Computed values

Q: What does DFT-PBEsol give for CFLaO3 (space group P-62m)?
A: The heat of formation is -2.8 eV atom⁻¹.

Q: What does optB88-vdW give for Pt5Se6Te4 (space group P3m1) (1 GPa)?
A: The electronic density of states near the Fermi level (within about 0.4 eV) is 0.330 states/eV per atom.